First-principles data

Within r²SCAN+SOC, ScO<sub>2</sub> [P-1, no. 2] is found to have a density of states within about 0.2 eV of the Fermi level of 0.312 states/eV per atom.
SrRuP [P4/nmm] (-0.8% biaxial strain in the (001) plane) was studied in SCAN, where its density of states within about 0.2 eV of the Fermi level equals 0.506 states/eV per atom.
Sr<sub>2</sub>Ag<sub>3</sub>In [Cm, no. 8] (under an applied pressure of 3 GPa) was studied in HSE06, where its density of states within about 0.2 eV of the Fermi level equals 0.481 states/eV per atom.
RhCu<sub>2</sub>Al [F-43m, no. 216] was studied in HSE06, where its density of states within about 0.2 eV of the Fermi level equals 0.301 states/eV per atom and its mean Fermi velocity equals 9.354 10⁵ m/s.
Within HSE06, Ta<sub>5</sub>NbC<sub>3</sub> [P3m1, no. 156] is found to have a density of states within about 0.2 eV of the Fermi level of 0.206 states/eV per atom.
NbFe4 [I4/mmm] was studied in HISS (remark: doubtful: it relaxed to a cell whose proportions differ from the given one's by over 8%), where its density of states within about 0.2 eV of the Fermi level equals 0.302 states/eV per atom, its spin polarisation near the Fermi level equals -19.37 % and its largest spin moment on one atom equals 3.216 μB.
SrGaSn3 [I4mm] was studied in rev-vdW-DF2 (remark: doubtful: this method may have relaxed the cell to another structure than the given one), where its density of states within about 0.2 eV of the Fermi level equals 0.471 states/eV per atom.
Within PBEsol, ordered NbW<sub>0.5</sub>Mo<sub>0.5</sub> [P4mm, no. 99] is found to have a density of states within about 0.2 eV of the Fermi level of 0.578 states/eV per atom, a mean Fermi velocity of 7.513 10⁵ m/s, a shear modulus (Hill average) of 91.20 GPa, a Young's modulus (Hill average) of 242.6 GPa, an elastic constant C11 of 406.9 GPa and an elastic constant C12 of 163.2 GPa.
Within HSE06, YbHgSn [P6<sub>3</sub>mc, no. 186] (-2% biaxial strain parallel to (0001)) (remark: doubtful) is found to have a density of states within about 0.2 eV of the Fermi level of 0.108 states/eV per atom.
NbMo5PtAg [Pmm2] was studied in r²SCAN+SOC, where its density of states within about 0.2 eV of the Fermi level equals 1.010 states/eV per atom.
Within optB88-vdW, ZnRuAs [P-62m] is found to have a density of states within about 0.2 eV of the Fermi level of 0.532 states/eV per atom.
Within HSE06, TiTaMo<sub>2</sub> [F-43m, no. 216] is found to have a density of states within about 0.2 eV of the Fermi level of 0.890 states/eV per atom and a mean Fermi velocity of 6.439 10⁵ m/s.
Mg3ZrAu4 [Im-3m] (on the lattice of Mg3ZrIr4) was studied in MS-PBEl, where its density of states within about 0.2 eV of the Fermi level equals 0.475 states/eV per atom.
MgY2Li [P4mm] was studied in AM05, where its density of states within about 0.2 eV of the Fermi level equals 1.224 states/eV per atom and its mean Fermi velocity equals 2.188 10⁵ m/s.
RhPt [P4/mmm, no. 123] was studied in PBEsol, where its density of states within about 0.2 eV of the Fermi level equals 1.732 states/eV per atom and its mean Fermi velocity equals 3.973 10⁵ m/s.
Within r²SCAN, CdNi [R-3m, no. 166] is found to have a density of states within about 0.2 eV of the Fermi level of 0.834 states/eV per atom, a Drude plasma energy (mean over directions) of 4.641 eV, a Drude plasma energy (in the basal plane) of 4.508 eV, a Drude plasma energy (along c) of 4.895 eV, a resistivity times mean free path, ρλ (mean over directions) of 9.010 10⁻¹⁶ Ω m² and a resistivity times mean free path, ρλ (in the basal plane) of 8.970 10⁻¹⁶ Ω m².
Within PBEsol, ZrCuPdAl [F-43m, no. 216] is found to have a density of states within about 0.2 eV of the Fermi level of 0.403 states/eV per atom, a mean Fermi velocity of 4.414 10⁵ m/s, a shear modulus (Hill average) of 36.02 GPa, a Young's modulus (Hill average) of 100.2 GPa, an elastic constant C11 of 182.8 GPa and an elastic constant C12 of 139.1 GPa.
Ta<sub>2</sub>CuRuNi<sub>2</sub>Ga<sub>2</sub> [C222, no. 21] was studied in PBEsol, where its density of states within about 0.2 eV of the Fermi level equals 0.508 states/eV per atom, its shear modulus (Hill average) equals 60.83 GPa, its Young's modulus (Hill average) equals 166.5 GPa, its Poisson's ratio (Hill average) equals 0.368, its longitudinal speed of sound in a polycrystal equals 4.932 km/s and its transverse speed of sound in a polycrystal equals 2.252 km/s.
Within GFN1-xTB (tight binding), SbB<sub>4</sub>P<sub>3</sub>As<sub>2</sub> [R3m, no. 160] (under an applied pressure of 6 GPa) is found to have a density of states within about 0.2 eV of the Fermi level of 0.182 states/eV per atom.
Within TM, Ti<sub>2</sub>AgCu [P4mm, no. 99] is found to have a density of states within about 0.2 eV of the Fermi level of 0.594 states/eV per atom and a mean Fermi velocity of 3.610 10⁵ m/s.
LiCuH [P4/mmm, no. 123] was studied in HSE06, where its density of states within about 0.2 eV of the Fermi level equals 0.193 states/eV per atom and its mean Fermi velocity equals 9.781 10⁵ m/s.
AgTaWMo [Pmmm, no. 47] was studied in HSEsol, where its density of states within about 0.2 eV of the Fermi level equals 0.549 states/eV per atom and its mean Fermi velocity equals 4.430 10⁵ m/s.
Within r²SCAN+SOC, Al<sub>5</sub>N<sub>2</sub>As<sub>3</sub> [R3m, no. 160] is found to have a density of states within about 0.2 eV of the Fermi level of 0.053 states/eV per atom.
BaRhIrSi<sub>2</sub> [I-4m2, no. 119] was studied in PBEsol, where its density of states within about 0.2 eV of the Fermi level equals 0.261 states/eV per atom, its shear modulus (Hill average) equals 59.28 GPa, its Young's modulus (Hill average) equals 142.6 GPa, its elastic constant C11 equals 209.5 GPa, its elastic constant C12 equals 86.00 GPa and its elastic constant C13 equals 48.55 GPa.
HfMoP [P-62m, no. 189] was studied in revTPSS, where its density of states within about 0.2 eV of the Fermi level equals 0.386 states/eV per atom.
Within PBEsol, Pb2Si3 [R-3m] is found to have a density of states within about 0.2 eV of the Fermi level of 0.097 states/eV per atom, a shear modulus (Hill average) of 27.74 GPa, a Young's modulus (Hill average) of 70.70 GPa, an elastic constant C11 of 93.53 GPa, an elastic constant C12 of 36.13 GPa and an elastic constant C13 of 27.73 GPa.
Within PBEsol, Ti<sub>2</sub>TaRe<sub>3</sub> [P3m1, no. 156] is found to have a density of states within about 0.2 eV of the Fermi level of 0.638 states/eV per atom, a shear modulus (Hill average) of 111.1 GPa, a Young's modulus (Hill average) of 292.1 GPa, an elastic constant C11 of 417.9 GPa, an elastic constant C12 of 178.2 GPa and an elastic constant C13 of 198.1 GPa.
SrAg<sub>5</sub> [F-43m, no. 216] (in the CaAg<sub>5</sub> lattice) was studied in MS2, where its density of states within about 0.2 eV of the Fermi level equals 0.491 states/eV per atom.
Within MS1, TiMo<sub>2</sub>TaSi<sub>4</sub> [Pmm2, no. 25] is found to have a density of states within about 0.2 eV of the Fermi level of 0.444 states/eV per atom.
rock-salt ZrP was studied in LDA, where its density of states within about 0.2 eV of the Fermi level equals 0.452 states/eV per atom, its mean Fermi velocity equals 7.881 10⁵ m/s, its Drude plasma energy (mean over directions) equals 6.614 eV and its resistivity times mean free path, ρλ (mean over directions) equals 9.445 10⁻¹⁶ Ω m².
HfPt<sub>2</sub>Si<sub>2</sub> [I4/mmm, no. 139] was studied in r²SCAN, where its density of states within about 0.2 eV of the Fermi level equals 0.552 states/eV per atom.
Within r²SCAN-L, Ti3GaC [Cmcm] (-2.4% uniaxial strain along [001]) is found to have a density of states within about 0.2 eV of the Fermi level of 0.665 states/eV per atom.